Simulation summary

In experiments on unstrained WO3 (γ, monoclinic I), the band gap is 2.6 eV (298 K). Calculations on the tungsten oxide WO3 [No. 221] (+0.8% biaxial strain in the (001) plane) with HSE06@PBE yield a theoretical bandgap energy of 2.1 eV.
Calculations on the tantalum niobium oxide TaNbO5 [No. 31] with GGA-PBE yield a theoretical bandgap energy of 2.2 eV.
With PET-OMat-S (machine-learned potential), we obtain for MgLiBi intermetallic [No. 129] a cell volume per atom of 23 Å³ per atom.
Calculations on Nb5O12 [C2] (+1.6% biaxial strain in the (100) plane, other dimensions held) with MACE-MPA-0 (machine-learned potential) (remark: doubtful: it relaxed to a cell whose proportions differ from the given one's by over 8%) yield an energy difference ΔE with respect to the unstrained lattice of 1.895 meV per atom and a mean in-plane stress (negative in compression) of 1.090 GPa.